Simulation summary

orthorhombic intermetallic Y3Cu11 (space group Immm, No. 71), (100) face
functional: DFT-r2SCAN
work function Φ: 3.9 eV